DFT results

CrGeTe2 (No. 123) | r²SCAN+rVV10 | largest local moment 3.87 μB | μ_0M 0.48 T | magnitude of the spin polarisation P at the Fermi energy 100 % | ferromagnetic stabilization energy relative to the lowest competing magnetic order 38 meV per magnetic atom
Bi3Au2La5Sb2 (No. 160), (01-111) facet | r2SCAN | r²SCAN adsorption energy E_ads of molecularly adsorbed H2 -0.12 eV
Ba2BeO3 (C2/m) | r2SCAN (remark: without LO-TO splitting) | highest-frequency Γ mode without LO–TO splitting 955 1/cm
SnHfN2 (No. 164), spin polarization neglected | HSE06 | E_f -0.74 eV/atom
orthorhombic MgSiN2 (No. 33), (100) facet | r2SCAN | r²SCAN adsorption energy E_ads of molecularly adsorbed CH4 -0.23 eV
AlGaAgNaO4 (No. 7) | HSE06 | calculated E_g^dir 3.43 eV | calculated band gap including spin-orbit coupling 2.94 eV | crystallographic density D_x 4.63 g cm⁻³ | E_compound − E_competing phases 27 meV atom⁻¹
Zr7Sc2N10 (No. 12), (10-1) facet | r2SCAN | work function φ 2.30 eV
D022 Pd3Nb (No. 139) | r²SCAN with the RPA's correction | RPA-corrected average energy of a set of vacancies 2.00 eV